First-principles data

Within r2SCAN+rVV10, a free-standing (100) film of 8 cation layers cut from anatase (I41/amd) TiO2 (2×1 cell, with 7 HF taken up on each face per 72 Å² cell) (remark: not checked against measurements) is found to have a mean bond length of O bound to 2 cations (at the surface) of 1.82 Å, a mean Bader charge of O bound to 2 cations (at the surface) of -1.02 e, a mean bond length of O bound to 3 cations (at the surface) of 1.95 Å, a mean Bader charge of O bound to 3 cations (at the surface) of -1.17 e, a mean bond length of OH bound to 2 cations (at the surface) of 1.96 Å and a mean Bader charge of OH bound to 2 cations (at the surface) of -0.55 e.
the gas-phase dissociative ionization e⁻ + Mo(CO)2(CNMe) → Mo(CO)(CNMe)⁺ + CO + 2 e⁻ (CNMe: methyl isocyanide) was studied in B2GP-PLYP-D3(BJ)//ωB97X-D3(BJ) (remark: not checked against measurements), where its thermochemical threshold energy at 0 K equals 8.64 eV.
The band of the umbrella of CH3 bonded to Si (12 modes per cell) on α-cristobalite SiO2(101) with 2.4 trimethylsilyl-capped oxygen atoms and 2.4 OH groups per nm² (cell area 1.6 nm²) was studied in r2SCAN+rVV10 (remark: not checked against measurements; one of several forms of this termination), where its infrared intensity (per cell, field normal to the surface) equals 81 km/mol.
Cu interstitial in a-Nb2O5 (charge state +1, averaged over the lowest-energy site in each cell) was studied in r2SCAN (remark: this method missed its lab check; a learned potential made the glass), where its distance from Cu to its nearest atom equals 1.85 Å.
Within ωB97M-V//ωB97X-D3(BJ), dissociative electron ionisation of an isolated CoI(CO)3 molecule into Co(CO)3⁺, atomic iodine and 2 outgoing electrons (remark: not checked against measurements; far from the other functionals; a ground state's spin is unsure) is found to have a thermochemical threshold energy at 0 K of 9.31 eV.
Within HSE06, interstitial H in amorphous In2O3 (28 sampled sites that can trap electrons, Fermi level at the conduction band minimum) (remark: a learned potential made the glass) is found to have a share of sites whose stable charge is +1 of 100 %.
Within r2SCAN, an In atom (neighbours O at 2.08, 2.09, 2.14, 2.15 and 2.46 Å; H at 2.02 Å; nearest metal In at 3.16 Å; 2.02 Å from the defect) at an O vacancy holding one H (charge 0; as H on metal; the missing O was bonded to 3 In; nearest metals In at 2.0 Å, In at 2.3 Å, In at 2.5 Å, In at 3.0 Å and In at 3.5 Å) in amorphous In-Ga-Zn oxide (In:Ga:Zn = 3:2:1) (remark: a learned potential made the glass; it may ionize in a larger cell; this form is never the stable one in HSE06) is found to have a net s spin on the atom (in its PAW sphere) of 0.008 electrons, a net p spin on the atom (in its PAW sphere) of 0.015 electrons and a net d spin on the atom (in its PAW sphere) of 0.005 electrons.
Within PBEsol + Boltzmann transport with a constant mean free path, YMo6Se8 (space group R-3, No. 148) (relaxed using the r2SCAN functional) (remark: not checked against measurements) is found to have a transverse orbital magnetoresistance Δρ/ρ (averaged over three axes, with field times mean free path at 100 T nm) of 1.8 %, a transverse orbital magnetoresistance Δρ/ρ (averaged over three axes, with field times mean free path at 1000 T nm) of 46 %, a longitudinal orbital magnetoresistance Δρ/ρ (averaged over three axes, with field times mean free path at 100 T nm) of 0.82 % and a longitudinal orbital magnetoresistance Δρ/ρ (averaged over three axes, with field times mean free path at 1000 T nm) of 28 %.